Q: What does LDA give for YRu2Ga2C (space group P4/mmm, no. 123)?
A: The electronic DOS in a window of about ±0.2 eV centered on the Fermi energy is 0.522 states/eV per atom.

Task: estimate the TM result for Ga4NP2Sb (space group P3m1, no. 156) (+1% [1-100] uniaxial strain).
Answer: electronic DOS in a window of about ±0.2 eV centered on the Fermi energy 0.111 states/eV per atom

Q: What does revTPSS give for Sr2Au2GeSi (space group P4mm) (on the lattice of Sr2Rh2GeSi)?
A: The electronic DOS in a window of about ±0.2 eV centered on the Fermi energy is 0.428 states/eV per atom.

Task: estimate the rVV10 result for Ti5VNiPd (space group Pmm2, no. 25).
Answer: electronic DOS in a window of about ±0.2 eV centered on the Fermi energy 1.167 states/eV per atom

Task: estimate the HSE06 result for PtPd2Au (space group P4/mmm, no. 123).
Answer: electronic DOS in a window of about ±0.2 eV centered on the Fermi energy 0.702 states/eV per atom and Fermi-surface average of vF 4.968 10⁵ m/s

Q: What does BEEF-vdW give for TiAlC2 (space group P4/mmm)?
A: The electronic DOS in a window of about ±0.2 eV centered on the Fermi energy is 0.537 states/eV per atom and the Fermi-surface average of vF is 4.238 10⁵ m/s.

Q: What does PBEsol give for WRuAl2 (space group Cmcm, no. 63)?
A: The electronic DOS in a window of about ±0.2 eV centered on the Fermi energy is 0.783 states/eV per atom.

Q: What does HSEsol give for RuAl4 (space group P-6m2, no. 187) (cell parameters taken from AgAl4)?
A: The electronic DOS in a window of about ±0.2 eV centered on the Fermi energy is 0.381 states/eV per atom.

Task: estimate the LDA result for Al5N2P2Sb (space group R3m, no. 160) (+2.25% [11-20] uniaxial strain, lateral dimensions fixed) (remark: doubtful).
Answer: electronic DOS in a window of about ±0.2 eV centered on the Fermi energy 0.200 states/eV per atom

Task: estimate the vdW-DF-C09 result for Ti3S3Se2Te (space group R3) (at 0.5 GPa).
Answer: electronic DOS in a window of about ±0.2 eV centered on the Fermi energy 0.341 states/eV per atom

Task: estimate the rSCAN result for HfPt2Cu (space group I4/mmm, no. 139).
Answer: electronic DOS in a window of about ±0.2 eV centered on the Fermi energy 0.348 states/eV per atom and Fermi-surface average of vF 6.097 10⁵ m/s

Q: What does LAK give for GaSnSb (space group P-3m1, no. 164) (+1.5% [1-100] uniaxial strain)?
A: The electronic DOS in a window of about ±0.2 eV centered on the Fermi energy is 0.015 states/eV per atom.